First-principles data

We ran r²SCAN+rVV10 on the (0001) surface of Ni4B9N9Br8 (P3m1) and found that its surface energy is 0.1 J/m2. When the (100) surface of Ag2AuRhS4 (Pbam) is calculated with r2SCAN meta-GGA, the surface energy is 0.5 J/m2.